Simulation summary

bismuth copper oxysulfide in P4/nmm
functional: r2SCAN+D4
E<sub>form</sub>: -0.80 eV per atom

half-Heusler TaPtGa
functional: r2SCAN meta-GGA
elastic shear modulus: 79 GPa
tensile modulus: 208 GPa

Bi<sub>12</sub>Se<sub>19</sub> in R-3m
functional: r2SCAN+rVV10
E<sub>form</sub>: -0.38 eV per atom

CaTaAsO<sub>6</sub> in Pna2<sub>1</sub>, (2 1 0) slab
functional: r2SCAN meta-GGA
surface formation energy: 1.04 J/m^2

AuVO4 in C2/c, (11-1) surface
functional: r2SCAN meta-GGA
VBM depth below vacuum: 7.68 eV

GdHS in P-6m2, (20-21) slab
functional: r2SCAN meta-GGA
surface formation energy: 1.17 J/m^2

NaDyCu<sub>6</sub>O<sub>8</sub> in Pm-3
functional: r2SCANh
E<sub>form</sub>: -1.37 eV per atom

ZrIrGa<sub>2</sub> in Cmcm
functional: r2SCAN meta-GGA
ρ: 10.57 g cm⁻³
cohesive energy (E<sub>coh</sub>): 5.39 eV per atom
D(E<sub>F</sub>): 0.373 per eV per atom

Pd<sub>4</sub>B in Pm
functional: r2SCAN meta-GGA
E<sub>form</sub>: -0.22 eV per atom

CsHf<sub>16</sub>Si<sub>16</sub>Sb<sub>8</sub>Te<sub>8</sub> in C2/m
functional: r2SCAN+rVV10
ρ: 7.80 g cm⁻³
cohesive energy (E<sub>coh</sub>): 5.34 eV per atom
D(E<sub>F</sub>): 0.237 per eV per atom

ZnGa<sub>5</sub>ZrN<sub>7</sub> in P2<sub>1</sub>
functional: r2SCAN meta-GGA
elastic shear modulus: 87 GPa
tensile modulus: 224 GPa

KMg<sub>2</sub>PTe in C2/m
functional: r2SCAN meta-GGA
E<sub>form</sub>: -0.99 eV per atom

LiTiSiO4 in P4122, (101) surface
functional: r2SCAN meta-GGA
surface formation energy: 1.64 J/m^2

TlBaBiTeO<sub>6</sub> in F-43m
functional: r2SCAN+rVV10
E<sub>form</sub>: -1.68 eV per atom

Zr<sub>24</sub>Au<sub>10</sub>C<sub>12</sub>PS in P2<sub>1</sub>/m
functional: r2SCAN meta-GGA
volume per atom: 16.8 A^3/atom

Tl<sub>12</sub>Ru<sub>12</sub>O<sub>41</sub> in I-4m2, neutral V<sub>O</sub> center
functional: r2SCAN meta-GGA
vacancy-induced change in total magnetic moment: 0.00 μB